First-principles data

ordered Hf0.5Ti0.5PtW (#44) was studied in PET-OMat-S (machine-learned potential), where its shear modulus (VRH average) equals 84.26 GPa, its aggregate Young's modulus Y (VRH) equals 222.6 GPa, its νH equals 0.321, its longitudinal sound velocity vl (polycrystalline) equals 4.514 km/s, its transverse wave speed cT in a polycrystalline solid equals 2.319 km/s and its θD from elastic constants equals 298.5 K. ordered CuAl0.5Ga0.5SeTe (#5) was studied in PET-OMAD-S (machine-learned potential), where its shear modulus (VRH average) equals 24.98 GPa, its aggregate Young's modulus Y (VRH) equals 65.83 GPa, its maximum zone-centre phonon frequency ω_max of the modelled cell equals 323.0 1/cm, its formation energy referenced to the I212121 phases of CuAlSeTe and CuGaSeTe equals 0.724 meV/atom, its νH equals 0.318 and its longitudinal sound velocity vl (polycrystalline) equals 4.126 km/s. Within PET-OMAD-S (machine-learned potential), AuGeSiP3 (#8) is found to have a shear modulus (VRH average) of 36.19 GPa, an aggregate Young's modulus Y (VRH) of 96.14 GPa, a νH of 0.328, a longitudinal sound velocity vl (polycrystalline) of 5.068 km/s, a transverse wave speed cT in a polycrystalline solid of 2.563 km/s and a θD from elastic constants of 317.2 K. LaAuPb (#186) was studied in PET-OMAD-S (machine-learned potential), where its shear modulus (VRH average) equals 25.63 GPa, its aggregate Young's modulus Y (VRH) equals 67.51 GPa, its elastic stiffness coefficient c11 equals 107.2 GPa, its elastic stiffness coefficient c12 equals 72.41 GPa, its elastic stiffness coefficient c13 equals 39.25 GPa and its elastic stiffness coefficient c33 equals 68.59 GPa. Within PET-OMAD-S (machine-learned potential), ordered Sc0.8In0.2N (#87) is found to have a shear modulus (VRH average) of 134.6 GPa, an aggregate Young's modulus Y (VRH) of 328.9 GPa, an elastic stiffness coefficient c11 of 366.5 GPa, an elastic stiffness coefficient c12 of 111.9 GPa, an elastic stiffness coefficient c13 of 113.4 GPa and an elastic stiffness coefficient c33 of 362.4 GPa. Ca2CuO2Br (#166) was studied in PET-OMAD-S+D3(BJ) (machine-learned potential), where its shear modulus (VRH average) equals 29.65 GPa, its aggregate Young's modulus Y (VRH) equals 77.55 GPa, its elastic stiffness coefficient c11 equals 110.4 GPa, its elastic stiffness coefficient c12 equals 49.10 GPa, its elastic stiffness coefficient c13 equals 41.67 GPa and its elastic stiffness coefficient c33 equals 118.6 GPa. Within PET-MAD-S 1.6 (machine-learned potential), ordered In0.4Al0.6P (#119) is found to have a shear modulus (VRH average) of 40.03 GPa, an aggregate Young's modulus Y (VRH) of 101.7 GPa, an elastic stiffness coefficient c11 of 134.7 GPa, an elastic stiffness coefficient c12 of 29.63 GPa, an elastic stiffness coefficient c13 of 56.01 GPa and an elastic stiffness coefficient c33 of 109.5 GPa. ordered NaBa0.25Sr0.75As (#215) was studied in PBEsol, where its shear modulus (VRH average) equals 15.44 GPa, its aggregate Young's modulus Y (VRH) equals 39.63 GPa, its maximum zone-centre phonon frequency ω_max of the modelled cell equals 184.0 1/cm, its formation energy referenced to the F-43m phases of NaSrAs and NaBaAs equals 4.050 meV/atom, its νH equals 0.283 and its longitudinal sound velocity vl (polycrystalline) equals 3.812 km/s. TaPt (#129) was studied in EAM (force field) (remark: doubtful: it relaxed to a cell whose proportions differ from the given one's by over 8%), where its shear modulus (VRH average) equals 44.76 GPa, its aggregate Young's modulus Y (VRH) equals 124.5 GPa, its elastic stiffness coefficient c11 equals 215.1 GPa, its elastic stiffness coefficient c12 equals 175.0 GPa, its elastic stiffness coefficient c13 equals 180.2 GPa and its elastic stiffness coefficient c33 equals 219.8 GPa. Within SevenNet-l3i5 (machine-learned potential), SrScInO4 (#36) is found to have a shear modulus (VRH average) of 61.06 GPa, an aggregate Young's modulus Y (VRH) of 157.2 GPa, a maximum zone-centre phonon frequency ω_max of the modelled cell of 604.3 1/cm, a formation energy referenced to the Cmcm phases of SrSc2O4 and SrIn2O4 of 13.78 meV/atom, a νH of 0.287 and a longitudinal sound velocity vl (polycrystalline) of 6.100 km/s. Within PET-MAD-S 1.6 (machine-learned potential), Si3Sb4 (#227) is found to have a shear modulus (VRH average) of 13.38 GPa, an aggregate Young's modulus Y (VRH) of 37.32 GPa, an elastic stiffness coefficient c11 of 65.82 GPa, an elastic stiffness coefficient c12 of 55.46 GPa, an elastic stiffness coefficient c44 of 24.74 GPa and a νH of 0.394. Within PET-MAD-S 1.6 (machine-learned potential), Au5In (#189) is found to have a shear modulus (VRH average) of 18.98 GPa, an aggregate Young's modulus Y (VRH) of 53.78 GPa, an elastic stiffness coefficient c11 of 132.9 GPa, an elastic stiffness coefficient c12 of 99.23 GPa, an elastic stiffness coefficient c13 of 92.23 GPa and an elastic stiffness coefficient c33 of 136.1 GPa.